Q: What does DFT (PBEsol) give for neutral Sn on the Ge site (site 2 of 4) in SnSi5C2Ge4 (P1) (supercell of 24 atoms) (remark: doubtful: the cells may differ in a second way, such as a distortion that only some of them made, so their differences needn't come from the stated change)?
A: The average DOS within approximately ±0.4 eV of the Fermi level is 0.214 states/eV per atom.

Task: estimate the TPSS result for the (100) facet of ordered Si0.5Ge0.25Sn0.25 (Ama2) (6.0-Å-thick slab passivated with hydrogen).
Answer: theoretical band-gap energy 1.39 eV

Q: What does PET-OMat-S (machine-learned potential) give for the (11-20) facet of BaIrGa2 (R-3m) (6.4 Å slab)?
A: The E_surf is 0.80 J/m^2.

Q: What does r2SCAN+D4 give for a Ga-on-Si substitution in monoclinic Cu2SiS3 (1 out of 6) (remark: doubtful: it includes the strain energy of another functional's geometry)?
A: The substitution energy E_sub is -0.22 eV.

Q: What does PET-MAD-S 1.6 (machine-learned potential) give for TlAuI6 (C2/m)?
A: The volume is 41.3 Å³ per atom.

Task: estimate the HSE06 hybrid DFT result for neutral Sc on the Pt site (site 3 of 3) in Sc2Pt4AlSi3 (P-4m2) (supercell size: 40 atoms, reference: pure elements) (remark: doubtful: it includes the strain energy of another functional's geometry).
Answer: energy of formation 3.83 eV

Q: What does r2SCAN+D3(BJ) give for a sheet of W2MoS6 (Cm) (1 layer)?
A: The mean nearest-neighbour distance is 2.404 Å, the distance between the outermost atomic planes is 3.118 Å and the unit cell dimension a is 5.496 Å.

Q: What does DFT-LDA give for AuBiOS (Cmme) (remark: doubtful: it includes the strain energy of another functional's geometry)?
A: The formation energy per atom is -0.82 eV/atom.

Q: What does r2SCAN meta-GGA give for a neutral Au-on-Rh antisite in YRhAu2 (I4/mmm) (36-atom cell, from the pure elements)?
A: The energy of formation is -0.36 eV.

Q: What does mBJ give for AlTiTaO6 (P4_2nm)?
A: The theoretical largest spacing between adjacent energy levels near the Fermi level is 3.250 eV and the theoretical energy of the lowest unoccupied state relative to the highest occupied state is 3.250 eV.

Task: estimate the HSE06 hybrid DFT result for neutral interstitial C in Mg4Au3Bi (R-3m) (supercell of 32 atoms).
Answer: average DOS within approximately ±0.4 eV of the Fermi level 0.223 states/eV per atom

Q: What does HSE06 hybrid DFT give for a (10-10) film of RhIn2 (roughly 13 Å in thickness, outermost In sites occupied by Mg)?
A: The theoretical band-gap energy is 0.00 eV.

Task: estimate the r2SCAN+SOC result for neutral interstitial C in TiIn3 (I4/mmm) (supercell of 36 atoms).
Answer: average DOS within approximately ±0.4 eV of the Fermi level 0.435 states/eV per atom

Task: estimate the HSE06 hybrid DFT result for a Sc-on-Hf substitution in HfIrCu4 (F-43m) (1 out of 4) (remark: doubtful: it includes the strain energy of another functional's geometry).
Answer: substitution energy E_sub 0.21 eV

Task: estimate the PET-MAD-S 1.6 (machine-learned potential) result for Sc8Sn2Se3S3 (C2/m).
Answer: v_t (polycrystal) 3.045 km/s and Θ_D (elastic) 366.9 K

Task: estimate the HSE06 hybrid DFT result for a Sn-on-Si substitution (site 2 of 2) in ordered Ge0.8Si0.2 (Cm) (1 out of 6).
Answer: substitution energy E_sub 0.24 eV

Q: What does MACE-MPA-0 (machine-learned potential) give for the (10-10) facet of BaPt2In (P6_3/mmc) (8.0 Å slab)?
A: The E_surf is 1.01 J/m^2.

Task: estimate the DFT-LDA result for Sc substituting for Ca in CaPtSiGe2 (I4mm) (1 in 5) (remark: doubtful: it includes the strain energy of another functional's geometry).
Answer: substitution energy E_sub 0.83 eV

Q: What does r2SCAN meta-GGA give for a Zn-on-In substitution in PdNiIn4 (Fmmm) (1 out of 16)?
A: The average DOS within approximately ±0.4 eV of the Fermi level is 0.419 states/eV per atom.

Task: estimate the HSE06 hybrid DFT result for PtAu2Sn3 (R-3c).
Answer: average DOS within approximately ±0.4 eV of the Fermi level 0.289 states/eV per atom

Task: estimate the r2SCAN meta-GGA result for the (100) facet of TaNbSn (I4mm) (3.5 Å slab) (remark: doubtful).
Answer: average DOS within approximately ±0.2 eV of the Fermi level 0.601 states/eV per atom

Q: What does rev-vdW-DF2 give for the (100) facet of RuPS (P2_1/c) (5.3 Å slab)?
A: The IP is 5.18 eV.

Q: What does vdW-DF2 give for the (110) surface of NbVMn2 (P4/mmm) (6.2 Å film)?
A: The magnetic moment is 0.22 μB/atom.

Q: What does DFT (PBEsol) give for RuCuAl2 (Fm-3m)?
A: The second-order elastic constant C44 is 111.5 GPa and the Voigt-Reuss-Hill Poisson ratio ν_VRH is 0.354.

Q: What does r2SCAN+rVV10 give for celestine (SrSO4) (Pnma)?
A: The theoretical largest spacing between adjacent energy levels near the Fermi level is 7.014 eV and the theoretical energy of the lowest unoccupied state relative to the highest occupied state is 7.014 eV.

Q: What does HSE06 hybrid DFT give for Co2Ga2Sn (P-3m1)?
A: The average DOS within approximately ±0.2 eV of the Fermi level is 0.473 states/eV per atom.

Task: estimate the evGW@r2SCAN result for neutral interstitial B in TiRuO3 (R-3) (supercell of 40 atoms).
Answer: theoretical largest spacing between adjacent energy levels near the Fermi level 0.829 eV and theoretical energy of the lowest unoccupied state relative to the highest occupied state 0.829 eV

Q: What does DFT (PBEsol) give for the (100) facet of Al2MoO6 (P4_2/mnm) (4.5 Å slab)?
A: The E_vac − E_CBM is 5.71 eV.

Q: What does TM give for a neutral Al vacancy (11-fold site) in HfCoAl5 (P4/mmm) (28-atom cell, from the pure elements) (remark: doubtful: it includes the strain energy of another functional's geometry)?
A: The energy of formation is 2.28 eV.

Q: What does AM05 give for Cu substituting for Zn (site 2 of 2) in Pd12Zn3Bi (P4/mmm) (1 in 6) (remark: doubtful: it includes the strain energy of another functional's geometry)?
A: The substitution energy E_sub is 1.14 eV.

Q: What does r2SCAN meta-GGA give for a neutral As-site vacancy in YAsTe (P4/nmm) (supercell of 48 atoms)?
A: The mean radial displacement of the defect's first coordination shell (positive outward) is 0.033 Å and the largest atomic shift in the host crystal is 0.102 Å.

Task: estimate the r2SCAN meta-GGA result for a Sn-on-Al substitution in LiCd2AlSe4 (I-4) (1 out of 5).
Answer: unit cell dimension a 5.929 Å, cell length c 11.95 Å, average distance from the impurity site to the 4 nearest atoms 2.698 Å and ΔV_atom/V_atom 2.158 %